Task: estimate the r2SCAN+U result for Na4CaFe3(PO4)4 (P-1).
Answer: bulk modulus 90 GPa